At the PBEsol, with HSE06's band energies level, Cd₄BeTe₅ (I-4, #82) (carriers: electrons) shows a relative contribution of acoustic phonons to the resistivity for conduction electrons, to the nearest 5 per cent of 0.00 % and an electron density-of-states effective mass (HSE06) of 0.12 m_0.